formula  space group  system  method  remark  result
tetragonal CoCu<sub>8</sub>  I4/mmm, No. 139  -  r2SCAN+rVV10  -  density of states within about 0.2 eV of the Fermi energy 0.326 states/eV per atom; spin polarization near the Fermi level -9.88 %; maximum site-projected spin moment 1.851 μ_B
Nb14MoRh  P4/mmm  neutral Nb vacancy (site 2 of 5), 32-atom cell, from the pure elements  PET-OMAD-S (machine-learned potential)  -  energy of formation 2.2 eV
Sr5Pb3F  Fmmm  As substituting for Pb (9-fold site), 1 in 12  DFT-PBEsol  -  density of states within about 0.4 eV of the Fermi energy 0.528 states/eV per atom
tetragonal RbNaMg<sub>2</sub>P<sub>2</sub>  P4mm, No. 99  -  PET-OMat-S+D3(BJ) (machine-learned potential)  -  formation enthalpy -0.6 eV/atom
CdHg2Zn3Te6  P31m  -  DFT-PBEsol  -  modulus of rigidity (Hill average) 17.47 GPa; Young's modulus E in the Hill approximation 46.36 GPa; highest Γ-point phonon frequency of the simulation cell 173.9 cm⁻¹; formation energy referenced to the P3m1 phases of CdZnTe<sub>2</sub> and HgZnTe<sub>2</sub> 0.609 meV/atom; Poisson's ratio from the Hill-averaged bulk and shear moduli 0.327; polycrystalline longitudinal elastic wave velocity v<sub>l</sub> 3.219 km s⁻¹
matlockite-type BaFI  P4/nmm  -  DFT-HSE06  -  theoretical largest gap near E<sub>F</sub> 4.883 eV; theoretical HOMO-LUMO energy gap ΔE<sub>HL</sub> 4.883 eV
monoclinic MgPb<sub>2</sub>SnSe<sub>4</sub>  C2/m, No. 12  -  HSE12  -  theoretical E<sub>g</sub>^dir 1.119 eV
hexagonal Ba<sub>4</sub>IrCuZn<sub>2</sub>  P-6m2, No. 187  (11-20) surface plane, 8.9 Å film  DFT-r2SCAN  -  γ<sub>surf</sub> 0.5 J/m2
rhombohedral InSnBr<sub>3</sub>  R3c, No. 161  manganese substituting for indium, 1 in 6  DFT-HSE06  -  theoretical largest gap near E<sub>F</sub> 1.545 eV; theoretical HOMO-LUMO energy gap ΔE<sub>HL</sub> 0.000 eV; net magnetic moment of the simulation cell (spin only) 4 μ_B; maximum site-projected spin moment 4.618 μ_B
BaMg2Au2  I4/mmm  Li substituting for Au, 1 in 10  OFR2  -  density of states within about 0.4 eV of the Fermi energy 0.523 states/eV per atom
wolframite-type ScTaO4  P2/c  Hf substituting for Ta, 1 in 4  SCAN  -  theoretical largest gap near E<sub>F</sub> 4.443 eV; theoretical HOMO-LUMO energy gap ΔE<sub>HL</sub> 0.000 eV
monoclinic Ca<sub>3</sub>Al<sub>2</sub>Ge<sub>4</sub>  C2/m, No. 12  (010) surface plane, 4.1 Å film  DFT-HSE06  -  theoretical energy gap 0.0 eV
Cd4Sn2Se3S5  Pm  -  DFT-PBEsol  -  electron effective mass m* 0.17 m_e
trigonal YPd<sub>2</sub>ZnGa<sub>2</sub>  P-3m1, No. 164  (10-10) surface plane, 11.0 Å film  optPBE-vdW  doubtful: it includes the strain energy of another functional's geometry  γ<sub>surf</sub> 1.4 J/m2
monoclinic Pb<sub>3</sub>CdSeTe<sub>3</sub>  Cm, No. 8  -  DFT-PBEsol  -  formation enthalpy -0.4 eV/atom
trigonal CsVS<sub>2</sub>O<sub>8</sub>  P-3, No. 147  neutral cesium self-interstitial, 36-atom cell  DFT-PBEsol  -  largest atomic shift in the host crystal 0.365 Å
hexagonal InGaO<sub>3</sub>  -  sodium substituting for indium, 1 in 6  DFT-PBEsol  -  substitution energy 4.2 eV
tetragonal Y<sub>2</sub>Ir<sub>3</sub>GaSi<sub>4</sub>  P-4m2, No. 115  cadmium substituting for gallium, 1 in 4  DFT-r2SCAN  -  substitution energy 0.6 eV
WP2  Cmc21  Al substituting for W, 1 in 12  r2SCAN+SOC  doubtful: it includes the strain energy of another functional's geometry  substitution energy 1.9 eV
trigonal SbTe  P-3m1, No. 164  phosphorus substituting for antimony (site 2 of 3), 1 in 24  vdW-DF3-opt1  -  substitution energy 0.8 eV
orthorhombic ZrMoO<sub>4</sub>  Cmmm, No. 65  -  MACE-MPA-0 (machine-learned potential)  -  volume 13 A^3/atom
monoclinic HfSnGe<sub>2</sub>O<sub>8</sub>  C2/m, No. 12  neutral oxygen-site vacancy (next to 1 Ge, 1 Hf and 1 Sn), 36-atom cell, from the pure elements  DFT-PBEsol  -  energy of formation 4.0 eV
rhombohedral SrMgPd<sub>4</sub>Sn<sub>2</sub>  R-3m, No. 166  (11-20) surface plane, 9.0 Å film  HSE12s  doubtful  density of states within about 0.2 eV of the Fermi energy 0.366 states/eV per atom
tetragonal Mn<sub>3</sub>Ni<sub>2</sub>  P4/mmm, No. 123  (110) surface plane, 7.8 Å film  AM05  -  density of states within about 0.2 eV of the Fermi energy 0.761 states/eV per atom; maximum site-projected spin moment 4.211 μ_B
ZrNiAuAl  P-3m1  (10-10) surface, 3.7 Å film  r2SCAN+SOC  -  density of states within about 0.2 eV of the Fermi energy 0.703 states/eV per atom
Co3NiAl4  P4/mmm  Cu substituting for Co (site 2 of 2), 1 in 12  PET-OMat-S (machine-learned potential)  -  substitution energy 0.9 eV
monoclinic ScIn<sub>2</sub>N<sub>3</sub>  Cc, No. 9  magnesium substituting for indium (site 2 of 2), 1 in 12  DFT-HSE06  -  theoretical largest gap near E<sub>F</sub> 1.832 eV; theoretical HOMO-LUMO energy gap ΔE<sub>HL</sub> 0.000 eV; maximum site-projected spin moment 0.120 μ_B
rhombohedral Mo<sub>3</sub>Te<sub>4</sub>  R-3, No. 148  copper substituting for molybdenum, 1 in 12  DFT-HSE06  doubtful: the cell isn't fully relaxed  theoretical HOMO-LUMO energy gap ΔE<sub>HL</sub> 0.000 eV
monoclinic KNaCdPbS<sub>4</sub>  C2, No. 5  -  MS2  -  photon energy at which the absorption coefficient reaches 10 μm⁻¹ 2.253 eV; power reflection coefficient at 589 nm 23.89 %; real refractive index (589 nm) 2.902; k (589 nm) 0.158; real refractive index (193 nm) 1.934; k (193 nm) 1.453
cubic MoCr<sub>4</sub>Pt  F-43m, No. 216  iron substituting for chromium, 1 in 16  optB88-vdW  -  density of states within about 0.4 eV of the Fermi energy 0.973 states/eV per atom
monoclinic Ag<sub>4</sub>SiSe<sub>4</sub>  Cm, No. 8  (010) surface plane, 13.2 Å film  HISS  -  theoretical energy gap 0.8 eV
Mg4NiB15  P1  far pair  DFT-PBEsol  doubtful: the reference from which the result counts may be unsound  pair binding energy (negative = bound) -1.060 eV